DFT results

According to HISS, a sheet of SrPb2O2Cl2 (space group C2/m) (1 layer) has a calculated electronic band gap of 4.51 eV.
At the r2SCAN meta-GGA level, BaIrNiZn(11-20) (space group R3m, No. 160) (4.3 Å thin film) shows a calculated electronic band gap of 0.00 eV.
According to r2SCAN+rVV10, TaIr (space group I4<sub>1</sub>/amd, No. 141) has a calculated electronic band gap of 0.00 eV.
At the HSE06 hybrid DFT level, IrRh<sub>4</sub>(110) (space group I4/m, No. 87) (8.5 Å thin film) shows a calculated electronic band gap of 0.00 eV.
At the HSE06 hybrid DFT level, Sc<sub>5</sub>Ru<sub>4</sub>In(110) (space group P4/mmm, No. 123) (6.8 Å thin film) shows a calculated electronic band gap of 0.00 eV.
At the HSE06 hybrid DFT level, Y4RuCu2Zn (space group R-3m) shows a calculated electronic band gap of 0.00 eV.
According to HSE06 hybrid DFT, RbNa2Bi (space group Fm-3m) has a calculated electronic band gap of 0.39 eV.
According to DFT-LDA, the (11-20) surface of YZrN2 (space group R-3m) (13.2 Å film) has a calculated electronic band gap of 0.00 eV.
According to r2SCAN meta-GGA, Zr<sub>4</sub>PtZn(100) (space group C2/m, No. 12) (21.7 Å thin film) has a calculated electronic band gap of 0.00 eV.
According to HSE06 hybrid DFT, Mg<sub>4</sub>PdAl(100) (space group I422, No. 97) (10.1 Å thin film) has a calculated electronic band gap of 0.00 eV.
At the HISS level, ordered Cs<sub>0.5</sub>Rb<sub>0.5</sub>CdP(11-20) (space group P-3m1, No. 164) (6.6 Å thin film) shows a calculated electronic band gap of 1.53 eV.
According to r2SCAN meta-GGA, ordered InP<sub>0.25</sub>As<sub>0.75</sub>(010) (space group Cm, No. 8) (8.5 Å thin film) has a calculated electronic band gap of 1.27 eV.
At the r2SCAN meta-GGA level, LaCe<sub>3</sub>Ni<sub>4</sub>Bi<sub>4</sub> (space group P-43m, No. 215) shows a calculated electronic band gap of 0.00 eV.
At the r2SCAN+D3(BJ) level, AlNiTe2Br2 (space group P-1) (remark: doubtful: a missing or small moment may come from starting with too little spin, or none) shows a calculated electronic band gap of 0.00 eV.
According to DFT (PBEsol), ZnAl<sub>2</sub>SiN<sub>4</sub> (space group I-42m, No. 121) (remark: doubtful: it relaxed to a cell whose proportions differ from the given one's by over 8%) has a calculated electronic band gap of 3.21 eV.
According to HSE06 hybrid DFT, a (001) film of AgNiO2 (about 7 Å thick (on the ordered crystal's own axes)) (remark: doubtful) has a calculated electronic band gap of 1.26 eV.